Simulation summary

DFT (PBE) predicts that Al at the C position in CSi7 [Pmm2] (1 of 4 replaced) (remark: doubtful: it includes the strain energy of another functional's geometry) has a substitutional energy of -0.4 eV.
AM05 predicts that Ba at the Cs position in CsCdF3 (cesium cadmium fluoride) [R-3m] (at a (111) biaxial strain of +3% (ordered structure's axes), site fraction 1/8) (remark: doubtful) has a substitutional energy of -1.4 eV.
DFT (LDA) gives Na substituting for K in K2PdCl4 [P4/mmm] (1 in 8) (remark: doubtful: it includes the strain energy of another functional's geometry) a substitutional energy of 0.6 eV.
PET-OMat-S (machine-learned potential) predicts that Ga at the Ge position in 3C-germanium carbide (1 of 16 replaced) has a substitutional energy of 0.6 eV.
DFT (LDA) gives F substituting for O (site 2 of 3) in MgSiO3 [C2/m] (1 in 18) a substitutional energy of 2.9 eV.
PET-OMAD-S (machine-learned potential) predicts that Cd at the Ga position (site 1 of 2) in defect chalcopyrite zinc gallium telluride (1 of 10 replaced) has a substitutional energy of 0.3 eV.
MACE-MPA-0 (machine-learned potential) gives O at the N position in NaBa3N [P63/mmc] (1 of 6 replaced) a substitutional energy of -3.6 eV.
MACE-MPA-0 (machine-learned potential) gives Zr at the Hf position in t-hafnia (1 of 8 replaced) a substitutional energy of 0.6 eV.